Calculated properties

Task: estimate the rev-vdW-DF2 result for a sheet of BN in Fmm2 (5 layers).
Answer: ionization energy 6.04 eV

Task: estimate the DFT (PBEsol) result for the (11-20) surface of In2GaAs2Sb in P3m1 (8.6 Å film).
Answer: ionization energy 4.84 eV

Task: estimate the RPBE result for a (100) slab of AlFeF5 in Immm, orthorhombic (9.0 Å thick film).
Answer: ionization energy 3.78 eV

Q: What does DFT-LDA give for a (11-20) slab of Al2Ga2N3P in P3m1, trigonal (5.0 Å thick film)?
A: The ionization energy is 5.41 eV.

Q: What does HSE06 hybrid DFT give for a (11-20) slab of Ca2NH in P-3m1, trigonal (5.3 Å thick film)?
A: The ionization energy is 2.91 eV.

Task: estimate the r2SCAN meta-GGA result for a (11-20) slab of ordered Ga0.5Al0.5Bi in P3m1, trigonal (4.5 Å thick film).
Answer: ionization energy 4.94 eV

Task: estimate the DFT (PBE) result for a (11-20) slab of ordered CdS0.5Se0.5 in P3m1, trigonal (4.3 Å thick film).
Answer: ionization energy 6.01 eV

Q: What does revPBE give for the (010) surface of InGa2P3 in Imm2 (11.8 Å film)?
A: The ionization energy is 5.24 eV.